Zn_In near the a-HfO₂/a-In₂O₃ interface, depth in a-In₂O₃ = 3.1 Å, relative to interface 1; r2SCAN (remark: one site in one model; shallow levels aren't counted; includes a wider rearrangement of the stack); stable charge with the Fermi level at the VBM of amorphous In2O3: 2 e; stable charge with the Fermi level at the CBM of amorphous In2O3: -1 e